clean molybdenum (110) surface, tricarbonyl(trimethylenemethane)ruthenium adsorbed on a full inhibitor layer of trimethoxy(propyl)silane (bound by Si(nPr)(OMe)3 → SiC5H13O2* + CH2O* + ½ H2; 2.0 per nm²), less one molecule per cell,, 1.54 nm² cell by transition-state theory on optB88-vdW//r2SCAN+rVV10 (remark: not checked against measurements; the adsorbed molecule has taken so much charge that it has all but reacted; with estimated vibrations) → Arrhenius activation energy of molecular desorption (250 °C) 4.86 eV, log10 of the rate constant of molecular desorption in s⁻¹ (150 °C) -38.1, log10 of the rate constant of molecular desorption in s⁻¹ (250 °C) -27.0, log10 of the rate constant of molecular desorption in s⁻¹ (350 °C) -19.5